Task: estimate the PBEsol result for Fe2CoNi4(110) (I4/mmm) (5.2 Å film).
Answer: E_vac − E_F 4.91 eV

Q: What does HSE06 give for LaTiPt2Zn (I-4m2) (remark: doubtful: it includes the strain energy of another functional's geometry)?
A: The formation energy per atom is -0.94 eV atom⁻¹.

Q: What does PBEsol give for Ru-site Os in EuRu2P2 (I4/mmm) (1 in 10)?
A: The lattice parameter along the a axis is 4.028 Å, the unit cell dimension c is 9.895 Å, the ⟨d_NN⟩ (dopant site, 4-fold coordination) is 2.329 Å and the per-atom volume change ΔV/V_0 is 0.132 %.

Q: What does optB86b-vdW give for TiCoAl(001) (Cmcm) (6.0 Å film)?
A: The E_vac − E_F is 4.27 eV.